interstitial H near the interface of GeO2 on Ge(001), 7.7 Å into the Ge from interface 2, bonded to 2 Ge at charge +1, bonded to 1 Ge at charge -1 by DFT-r2SCAN (remark: one site in one model; a metastable level in HSE06; the same calculation in HSE06 missed its lab check) -> transition level above valence band of Ge (+1/0) 0.23 eV